Simulation summary

According to PBEsol on HSE06 geometries, the B-S pair (B_C–S_C) in 4H-CSi (4H polytype, charge 0, spin 1/2, on the hexagonal site of C and the quasi-cubic site of C, about C1 symmetry, nucleus: C with 4 Si at 1.84 to 1.90 Å, 1.84 Å from the atom with the most spin) (remark: probably depends on the cell's size) has a site spin magnetisation (Voronoi-cell integration) of 0.022 electrons.
At the HSE06 hybrid DFT level, Al on Y's site in cubic Y2O3 [Ia-3] (charge +2, spin 1, on the Y site with 6 O at a mean 2.28 Å, about C2 symmetry, nucleus: Y with 6 O at 2.22 to 2.43 Å, 2.24 Å from the atom with the most spin, mean of 2 alike) shows a site spin magnetisation (Voronoi-cell integration) of -0.014 electrons, a s-orbital spin population in the atom's PAW sphere of -0.002 electrons, a l = 1 component of the spin population in the atom's PAW sphere of -0.007 electrons and a d-orbital spin population in the atom's PAW sphere of -0.016 electrons.